Calculated properties

B2GP-PLYP-D3(BJ)//ωB97X-D3(BJ) run on gas-phase ion-pair formation e⁻ + GeMe2(SiH3) → GeMe2⁺ + SiH3⁻ + e⁻ (remark: not checked against measurements) finished: 0 K thermochemical limit for the reaction = 8.52 eV
r²SCAN-D4//ωB97X-D3(BJ) run on dissociative electron capture by CH yielding C⁻ + H in the gas phase (remark: not checked against measurements) finished: 0 K thermochemical limit for the reaction = 1.85 eV
r²SCAN-D4//ωB97X-D3(BJ) run on dissociative electron capture by gaseous GeH₂(PH₃) to give GeH(PH₃)⁻ and atomic hydrogen (remark: not checked against measurements; a ground state's spin is unsure) finished: 0 K thermochemical limit for the reaction = 2.22 eV
ωB97M-V//ωB97X-D3(BJ) run on dissociative electron capture by gaseous BrCN to give CN⁻ and atomic bromine, parent molecule: cyanogen bromide (remark: not checked against measurements) finished: 0 K thermochemical limit for the reaction = -0.24 eV
B2GP-PLYP-D3(BJ)//ωB97X-D3(BJ) run on gas-phase dissociative electron attachment e⁻ + ZnEt(NHtBu) → ZnEt + NHtBu⁻ (remark: not checked against measurements) finished: 0 K thermochemical limit for the reaction = 2.60 eV
PBE0-D3(BJ)//ωB97X-D3(BJ) run on gas-phase dissociative ionization e⁻ + BMe(PH3) → BMe⁺ + PH3 + 2 e⁻ (remark: not checked against measurements; a ground state's spin is unsure) finished: 0 K thermochemical limit for the reaction = 9.21 eV
CCSD(T)//ωB97X-D3(BJ) run on gas-phase dissociative electron attachment e⁻ + InCp → In + Cp⁻ (remark: not checked against measurements) finished: 0 K thermochemical limit for the reaction = 1.43 eV
ωB97M-V//ωB97X-D3(BJ) run on gas-phase dissociative ionization e⁻ + Ir(MeCp)(C2H4)2 → Ir(C2H4)2⁺ + MeCp + 2 e⁻ (remark: not checked against measurements; a ground state's spin is unsure) finished: 0 K thermochemical limit for the reaction = 11.32 eV
B2GP-PLYP-D3(BJ)//ωB97X-D3(BJ) run on gas-phase dissociative electron attachment e⁻ + SnMe(CF3) → SnMe + CF3⁻ (remark: not checked against measurements) finished: 0 K thermochemical limit for the reaction = 0.78 eV
B2GP-PLYP-D3(BJ)//ωB97X-D3(BJ) run on gas-phase dissociative ionization e⁻ + tBuOH → CH3C(CH2)(CH3)OH⁺ (rearranged) + H + 2 e⁻, parent molecule: tert-butanol (remark: this method's mean absolute error is over its lab check's limit) finished: 0 K thermochemical limit for the reaction = 10.09 eV
B2GP-PLYP-D3(BJ)//ωB97X-D3(BJ) run on gas-phase dissociative electron attachment e⁻ + EtOH → C2H5 + OH⁻, parent molecule: ethanol (remark: not checked against measurements) finished: 0 K thermochemical limit for the reaction = 2.13 eV
PBE0-D3(BJ)//ωB97X-D3(BJ) run on Mo(CO) + H⁺ + 2e⁻ channel in the electron ionization of gas-phase MoH(CO) (remark: not checked against measurements) finished: 0 K thermochemical limit for the reaction = 16.31 eV